First-principles data

Q: What does G0W0 from r2SCAN give for YTa2NbO6 (space group Cmcm)?
A: The computed G0W0 band gap is 2.21 eV.